Calculated properties

rev-vdW-DF2 predicts that MoO(OH) adsorbed on Mo(111) has a shortest Mo(adsorbate)–Mo(surface) bond length of 2.53 Å, a shortest O-Mo distance (adsorbate O, surface Mo) of 2.07 Å, a longest Mo-O bond length in the adsorbate of 2.06 Å and a r(O–H) within the adsorbate of 0.97 Å.
HSE06 predicts that an oxygen–zinc divacancy in GaInO4Zn in P2/m (ordered-cation model, O site with local environment Ga×2, Zn×2, mean 1.99 Å, N↑ − N↓ equivalent to 1 μB at q = +1 and 0 μB at q = 0) (remark: one charge is never the lowest (negative U)) has a configuration coordinate displacement ΔQ for the +1/0 transition of 2.59 amu^½ Å and a largest atomic displacement between the +1 and 0 charge states of 0.11 Å.
r2SCAN-D4//ωB97X-D3(BJ) gives the Se(NCO)⁺ + H + 2e⁻ channel in electron ionization of gaseous SeH(NCO) (remark: not checked against measurements) a 0 K thermochemical threshold energy of 11.87 eV.
ωB97M-V//ωB97X-D3(BJ) gives gaseous ZrCpH (name: (cyclopentadienyl)hydridozirconium) (remark: not checked against measurements) a vertical ionization energy of 6.05 eV, an adiabatic ionization potential of 5.94 eV and an EA (vertical) of 0.35 eV.
PBEsol ΔSCF on r2SCAN+rVV10 geometries gives a Si atom (in H6NSi2; bonded to 3 H and N; one of 2 alike) of reacted trisilylamine (split into SiH3 (on O) and H6NSi2 (on Hf)) on bare monoclinic HfO2(-111) (coverage 0.76 per nm²) (remark: its lab check passed, but had no case like this; other products may be lower) a Si 2p3/2 BE (vs. E_vac of the adsorbate-free surface, one-point calibration to experiment) of 105.93 eV.
optB88-vdW//rev-vdW-DF2 gives CH3CH(CH3)OH(ads) on Ru(0001) with an initial EtCp coverage of 1.9 per nm² (in-plane cell area 1.59 nm²) (remark: the same calculation in rev-vdW-DF2 missed its lab check on clean surfaces; the clean surface's cell may differ in width) a change in adsorbate binding energy from the clean surface (positive = weakened, negative = strengthened) of 0.04 eV.
r2SCAN+rVV10//rev-vdW-DF2 gives CH3OH(ads) on CoSi2(111) with Si termination (remark: the same calculation in rev-vdW-DF2 missed its lab check) an adsorption energy (negative values indicate binding) of -0.70 eV and a ΔE_f (vs. CH4(g), H2O(g), H2(g)) of 0.58 eV.
r2SCAN+rVV10//rev-vdW-DF2 predicts that MoO2Br2 adsorbed on the Si-terminated (10-11) surface of hexagonal MoSi2 (remark: the same calculation in rev-vdW-DF2 missed its lab check) has an adsorption energy (negative values indicate binding) of -3.88 eV and a ΔE_f [Mo(s), HBr(g), H2O(g), H2(g) reference] of -4.34 eV.
PBE0-D3(BJ)//ωB97X-D3(BJ) gives the gas-phase dissociative ionization e⁻ + AsH2I → AsH2⁺ + I + 2 e⁻ (remark: not checked against measurements) a 0 K thermochemical threshold energy of 11.60 eV.
r2SCAN-D4//ωB97X-D3(BJ) predicts that the gas-phase dissociative ionization e⁻ + Rh(allyl)(CO)2 → Rh(allyl)(CO)⁺ + CO + 2 e⁻ (remark: not checked against measurements) has a 0 K thermochemical threshold energy of 9.70 eV.
CCSD(T)//ωB97X-D3(BJ) gives cleavage of the Ti(NH2)3–Cl bond in gas-phase TiCl(NH2)3 (remark: not checked against measurements; some of this molecule's thresholds have a large triples correction) a bond dissociation energy D_0 of 4.63 eV.
LAK on r2SCAN geometries predicts that an O atom (bonded to 2 Ga and 1 Zn at 1.83 to 2.28 Å) in amorphous In-Ga-Zn oxide (In:Ga:Zn = 1:2:1) (defect-free, quenched sample 2) (remark: such values missed their lab check; a learned potential made the glass; the sign means little, as η is near 1) has a ¹⁷O C_Q of -3.80 MHz.
HSE06 on r2SCAN geometries gives an O atom (bonded to 3 In; 2.77 Å from the defect) at an O vacancy holding one H (charge -1; as H on metal; the missing O was bonded to 3 In; nearest metals In at 2.1 Å, In at 2.2 Å, In at 2.4 Å, Ga at 2.9 Å and In at 3.5 Å) in amorphous 10:1:1 indium-gallium-zinc oxide (remark: such values missed their lab check; a learned potential made the glass; it may ionize in a larger cell; metals trap two of the electrons, and in HSE06 such forms are almost never as stable as charge +1; includes a lasting rearrangement of the glass) a ¹⁷O C_Q of 5.67 MHz.
r2SCAN+rVV10 gives the band of the O-H stretch of hydrogen-bonded OH bonded to Hf and Si (one mode per cell) at the reacting site after the step O-H* + HfCl4 → O-HfCl3* + HCl on α-cristobalite SiO2(101) with a single-silanol density of 4.9 nm⁻² (in-plane cell area of 1.6 nm²) (remark: such values missed their lab check in r2SCAN+rVV10; the product may have lower forms) a harmonic wavenumber of 3537 cm-1 and a harmonic band position after H → D exchange of 2576 cm-1.
r2SCAN+rVV10 gives the band of the symmetric Si-C stretch of CH3 bonded to Si (mixed with the symmetric Si-O stretch of O bonded to two Si; rock of CH3 bonded to Si; one mode per cell) at the reacting site after the step O-H* + SiMe3(NMe2) → O-SiMe3* + HNMe2 on dimerized Si(100)-(2×1) slab with one Si–OH and one Si–H bond per dimer (all Si–OH on the same side of the row) (in-plane cell area of 1.2 nm²) (remark: the product may have lower forms) an average length of the stretching bonds of 1.860 Å, an axial component of the bond's Cartesian interatomic force constant of 15.3 eV/Å² and a weight of the assigned motion in the band of 47 %.
r2SCAN predicts that the Σ41 (910)[001] symmetric tilt grain boundary in fcc Cu has a smallest distance between two Cu atoms of 2.32 Å.
transition-state theory on r2SCAN+rVV10 gives the reaction [C2H3O2]* + Hf(NMe2)4 → NMe2* + [C2H3O2]Hf(NMe2)3 (Hf(NMe2)4 = tetrakis(dimethylamido)hafnium) at a full inhibitor layer of acetic acid (bound by AcOH + NH2* → C2H3O2* + NH3; 4.3 per nm²), less one molecule per cell, on amorphous Si3N4 film surface with NH2 and NH site densities of 4.3 and 4.3 nm⁻², respectively (1.16 nm² surface unit cell, gas-phase pressure of 10 Pa) (remark: not checked against measurements; from a constrained structure, not a true saddle; its edge-sharing tetrahedra may be unusually reactive; one patch of a glass that a learned potential made; the slab has a lower form; with estimated vibrations) a log₁₀ of the Arrhenius prefactor for the surface reaction starting from the adsorbed state, in s⁻¹, at 250 °C of 13.1 and a lg(k/s⁻¹) for the reaction starting from the adsorbed state, 250 °C of -0.8.
RPBE//r2SCAN+rVV10 predicts that the reaction Sn* + 4 F* + H2(g) → Sn vacancy + SnHF3(g) + HF(g) at a top Sn atom (originally bonded to 6 F) on SnF4(001) (1.65 nm² cell) (remark: r2SCAN+rVV10 missed its lab check on which materials etch) has an overall reaction energy per atom removed of 1.51 eV.
PBE0-D3(BJ)/SMD//B3LYP-D4 with 12 explicit outer waters gives the acid dissociation [Au(OH)(H2O)] ⇌ [Au(OH)2]⁻ + H⁺ in water (remark: the same calculation in ωB97M-V/SMD missed its lab check; the method's mean absolute error on like measurements is 2.2 log units) an ionisation constant pKa at 25 °C of 7.0.
r2SCAN+rVV10 on rescaled PBEsol geometries predicts that the (2 2 1) surface of Rh in Fm-3m (non-reconstructed, misoriented from the (111) plane) (remark: not checked against measurements; run without spin, though a magnetic state lies lower) has a work function φ of 4.88 eV. Experiment gives Rh (fcc, Fm-3m) a work function of 4.98 eV (298 K).
DD-r2SCAN gives Sc substituting for Si in 4H-CSi in P63mc (Si(k) site, total magnetization 1 μ_B (q = 0) and 0 μ_B (q = -1)) (remark: such values missed their lab check) a lattice relaxation energy in charge state 0, starting from the relaxed structure of charge state -1 of 0.38 eV, a Huang–Rhys factor on the q = 0 potential energy surface, starting from the q = -1 structure of 6.7, an effective vibrational quantum ħΩ at charge 0 along the generalized coordinate Q between charge states 0 and -1 of 49 meV, a lattice relaxation energy in charge state -1, starting from the relaxed structure of charge state 0 of 0.47 eV, a Huang–Rhys factor on the q = -1 potential energy surface, starting from the q = 0 structure of 8.0 and an effective vibrational quantum ħΩ at charge -1 along the generalized coordinate Q between charge states 0 and -1 of 52 meV.
ωB97M-V//r2SCAN+rVV10 predicts that the ligand transfer F* + BCl3 → Cl* + BFCl2, which hands Cl to a top In atom (originally bonded to 6 F) on InF3(01-12) surface (surface area of 1.17 nm² per cell) (remark: r2SCAN+rVV10 missed its lab check on barriers; a lower path may exist; the saddle may be that of another motion) has a barrier height measured from the adsorbed state of 0.12 eV, an energy of the TS referenced to the separated reactants of -0.38 eV, an E_a,rev (from an intermediate) of 0.87 eV and an overall barrier height with desorption, max(E_j − E_i) for state j after state i of 0.31 eV.
transition-state theory on HSE06-D3(BJ)//r2SCAN+rVV10 predicts that H2O adsorbed on a full inhibitor layer of butylphosphonic acid (bound by BuPO3H2 + OH* → PC4H10O3* + H2O; 4.7 per nm²) on amorphous Ta2O5 with 4.7 OH per 100 Å² of surface (1.27 nm² surface unit cell, gas-phase pressure of 10 Pa) (remark: r2SCAN+rVV10 missed its lab check on layers' densities and losses; one patch of a glass that a learned potential made; the reference surface relaxed to a lower form; the slab has a lower form) has a log10 of the fractional coverage of physisorbed or chemisorbed intact molecules in equilibrium with the gas at 250 °C, not counting reactions of -6.8.
PBE0-D3(BJ) predicts that the gas-phase reaction GaMe2(OMe) → GaHMe2 + HCHO has a magnitude of the imaginary vibrational frequency at the first-order saddle point of 174 cm-1, a r‡(C···H), breaking of 1.995 Å, a r‡(Ga···O), breaking of 2.237 Å and a d(Ga-H) of the forming bond in the transition state of 1.632 Å.
r2SCAN+rVV10 predicts that a gain peak (mostly the antisymmetric deformation of CH3 bonded to N; the lower in wavenumber of 2 such) in the infrared difference spectrum (after less before, reacting groups only, field normal to the surface, 20 cm-1 line width) of the step N-H* + Hf(NMe2)4 → N-Hf(NMe2)3* + HNMe2 on saturated AlN(10-10) with one Al–NH2 bond per topmost Al and one N–H bond per topmost N (in-plane cell area of 0.9 nm²) (remark: noisy force constants; the product may have lower forms) has a harmonic wavenumber of 1463 cm-1.
B2GP-PLYP-D3(BJ)//ωB97X-D3(BJ) predicts that the gas-phase dissociative electron attachment e⁻ + NHMe → CH3⁻ + NH (parent molecule: methylaminyl radical) (remark: not checked against measurements) has a 0 K thermochemical threshold energy of 3.28 eV.
HSE06 gives wurtzite ZnO co-doped with Li (4.17% of cation sites) and B (4.17% of cation sites) (cell and ions relaxed to zero stress, single Zn44Li2B2O48 SQS cell) (remark: not checked against measurements) a lattice constant a of 3.211 Å and a lattice parameter c of 5.166 Å.
rev-vdW-DF2//PBE0-D3(BJ) predicts that the gas-phase reaction Al(CH3)2Cp → Al(CH2)Cp + CH4 (remark: not checked against measurements) has a ΔH_r(T = 298 K) of 212.0 kJ/mol.
HSE06 predicts that oxygen vacancy in Ru(0001)/a-Al2O3/Ru(0001) stack (in amorphous Al2O3, 5.5 Å from the outermost electrode layer at interface 2, site with 3 Al nearest neighbours, areal density 10.5×10¹³ cm⁻²) (remark: one site in one model; includes a wider rearrangement of the stack; run without spin; not checked against measurements) has an E_f at the electrode's E_F (O2 molecule reference) of 4.78 eV, a reaction energy for O scavenging from this site by the electrode, interstitial incorporation in its interior (negative = exothermic) of 5.88 eV and a ΔE_seg of O from this site to the nearer interface (negative = favourable) of 1.79 eV.
HSE06 on r2SCAN+rVV10 geometries gives vacancy-compensated Gd-doped Hf0.5Zr0.5O2 (monoclinic, P21/c) with 6.25% Gd on cation sites and 1.56% vacancies on O sites (epitaxial constraint: polar phase (001), biaxial strain +1%, orientation of lowest energy for this phase, 1 SQS, Hf15Zr15Gd2O63) (remark: not checked against measurements; 4f levels left out) a top of the occupied states relative to that of the polar orthorhombic Pca2_1 film, anion-aligned of -0.04 eV and a conduction-band-minimum shift from the polar Pca21 film's value, anion-aligned of 0.46 eV.
ωB97M-V//ωB97X-D3(BJ) gives the prereaction complex for the ligand exchange RuF5(g) + Zn(C2H5)2(g) → Ru(C2H5)F4(g) + Zn(C2H5)F(g) (quartet state) (remark: not checked against measurements; spin-contaminated) an enthalpy relative to the separated reactants at 298 K of -201.2 kJ/mol.
r2SCAN+rVV10 predicts that the reaction Si-C + HF → Si-F + H-C of one molecule with one Si-C bond in organosilicate glass (SiCOH) with 25% of the bridging O atoms replaced by CH2 (Si32C16O48H32 supercell) (at one 1.87 Å bond picked for a low product, with the attacked Si bonded to 2 O and 2 C, and the leaving C to 2 H and 2 Si at angles of 107°, 111° and 116° to the bond, with the molecule beside it, before it reacts) (remark: the glass is a bond-switching model) has a partial charge of the attacked silicon from Bader analysis of 3.04 e, a Bader charge on the leaving C atom of -1.43 e, a Bader charge of the fluorine from the molecule of -0.79 e and a Bader charge on the transferred H atom of 0.74 e.